Simulation summary

compound & symmetry & case & theory & result \\
\hline
Ca2CdO3 & P-3m1, No. 164 & in the unit cell of Ca2MgO3 & WC & directionally averaged hole effective mass (harmonic mean) 0.762 m_e \\
Nb6MnTl & Pm-3, No. 200 & - & PBEsol & electronic DOS in a window of about ±0.2 eV centered on the Fermi energy 0.693 states/eV per atom; Voigt–Reuss–Hill shear modulus 78.08 GPa; VRH-averaged elastic modulus E 206.0 GPa; single-crystal elastic constant C11 359.7 GPa; single-crystal elastic constant C12 105.3 GPa; single-crystal elastic constant C44 55.70 GPa \\
Li2LaSbTe3S & Pm & - & r²SCAN & directionally averaged hole effective mass (harmonic mean) 0.326 m_e \\
BaCo2Ge & P63/mmc & at 6 GPa & HSE06 & calculated E_gap 0.00 eV \\
YLu2TaO7 & Cmcm, No. 63 & (001) biaxial strain, ε = +0.75% & PBEsol & directionally averaged hole effective mass (harmonic mean) 1.598 m_e; energy relative to the unstrained structure 1.218 meV/atom; average in-plane stress (σ_xx + σ_yy)/2 (tensile > 0) 2.325 GPa \\
W5TiN6 & P3m1 & - & HSE06 & calculated E_gap 0.00 eV \\
Hf4BO3 & Pm-3m, No. 221 & in the unit cell of Hf4BN3 & HSE06 & calculated E_gap 0.00 eV \\
Ag2HgSiS2Te2 & Aem2, No. 39 & - & PBEsol & CBM effective mass 0.11 m_e \\
Co3PO8 & R-3m, No. 166 & at p = 20 GPa & r²SCAN & magnetic moment 0.17 Bohr magnetons per atom \\
Fe4Co2PtNi3 & Amm2 & at 12 GPa & PBEsol & magnetic moment 1.50 Bohr magnetons per atom \\
ZrTe2 & R-3m & - & r2SCAN+D3(BJ) & B_0 25 GPa \\
ordered LaZn0.25Cd0.5Hg0.25Si & C2, No. 5 & - & BLYP & electronic DOS in a window of about ±0.4 eV centered on the Fermi energy 0.631 states/eV per atom \\